Computed values

Ni3Sn (space group Pmmn), (100) surface, 6.3 Å film | DFT-PBEsol | average nearest-neighbor distance ⟨dNN⟩ 2.529 angstrom | vertical distance between the film's topmost and bottommost nuclei 4.470 angstrom | shortest nearest-neighbor distance 2.497 angstrom
SnGe2SeTe2 (space group P3m1), (11-20) surface, 4.2 Å film | DFT-PBEsol | average nearest-neighbor distance ⟨dNN⟩ 2.696 angstrom | vertical distance between the film's topmost and bottommost nuclei 2.337 angstrom | shortest nearest-neighbor distance 2.557 angstrom
Ni3Sn4 (space group C2/m), (110) surface, 11.4 Å film | DFT-r2SCAN | average nearest-neighbor distance ⟨dNN⟩ 2.544 angstrom | vertical distance between the film's topmost and bottommost nuclei 10.77 angstrom | shortest nearest-neighbor distance 2.517 angstrom
titanium(IV) oxide (space group Pnma), (010) surface, 9.2 Å film | DFT (LDA) | average nearest-neighbor distance ⟨dNN⟩ 1.806 angstrom | vertical distance between the film's topmost and bottommost nuclei 7.977 angstrom | shortest nearest-neighbor distance 1.766 angstrom
In3P2As (space group I-4m2), (100) surface, 6.4 Å film | DFT-PBE | average nearest-neighbor distance ⟨dNN⟩ 2.583 angstrom | vertical distance between the film's topmost and bottommost nuclei 4.881 angstrom | shortest nearest-neighbor distance 2.550 angstrom
Pd7Ga3 (space group C2/m), (010) surface, 6.2 Å film | DFT-PBE | average nearest-neighbor distance ⟨dNN⟩ 2.539 angstrom | vertical distance between the film's topmost and bottommost nuclei 4.140 angstrom | shortest nearest-neighbor distance 2.486 angstrom
GaAl4AsSb4 (space group P1), (010) surface, 4.3 Å film | DFT-r2SCAN | average nearest-neighbor distance ⟨dNN⟩ 2.530 angstrom | vertical distance between the film's topmost and bottommost nuclei 2.961 angstrom | shortest nearest-neighbor distance 2.388 angstrom
CoNiSi2 (space group Pmm2), (110) surface, 4.3 Å film | DFT-PBEsol | average nearest-neighbor distance ⟨dNN⟩ 2.287 angstrom | vertical distance between the film's topmost and bottommost nuclei 2.328 angstrom | shortest nearest-neighbor distance 2.245 angstrom